Calculated properties

Within GGA-PBEsol, EuGe2-type CaSi2 [P-3m1] is found to have a DOS near EF (about ±0.2 eV) of 0.190 states/eV per atom and a mean Fermi speed of 6.447 10⁵ m/s.